DFT results

r²SCAN-D4//ωB97X-D3(BJ) gives the gas-phase dissociation V(OH)(OEt)3 → V(OEt)3 + OH (remark: not checked against measurements) a bond dissociation energy at 0 K of 4.25 eV. r²SCAN-D4//ωB97X-D3(BJ) gives the gas-phase dissociation S(OtBu)2 → S(OtBu) + OtBu (remark: not checked against measurements) a bond dissociation energy at 0 K of 2.58 eV.